formula & system & theory & remark & decadic logarithm of the reverse reaction rate constant, k in s⁻¹, at 400 °C \\
\hline
a-Al₂O₃ with a surface OH coverage of 7.2 per nm² & reaction MoCl5 → MoCl4* + Cl* at a full inhibitor layer of (dimethylamino)dimethyl(3,3,3-trifluoropropyl)silane (bound by SiMe2(C2H4CF3)(NMe2) + H* → SiC5H10F3* + C2H7N; 1.8 per nm²), supercell area 1.11 nm², p_gas = 10 Pa & transition-state theory on r2SCAN+rVV10 & not checked against measurements; a product has no bond to the surface, and might desorb; a surface atom is drawn up, over an unknown barrier; an unconfirmed saddle; one patch of a glass that a learned potential made; other bonds change too; the slab has a lower form; with estimated vibrations & 0.1 \\